Simulation summary

According to rev-vdW-DF2, a 6-atom Ru nanocluster on β-Si<sub>3</sub>N<sub>4</sub>(10-10) whose surface holds 4.5 NH<sub>2</sub> and 4.5 NH per nm² (lowest-lying isomer found, unreacted with the support) (remark: the same calculation in r2SCAN+rVV10 missed its lab check; rests on an intact structure that is metastable against reacting with the surface) has an E_4 + E_2 − E<sub>N</sub> (adsorbed clusters, N the total number of atoms) of 4.79 eV.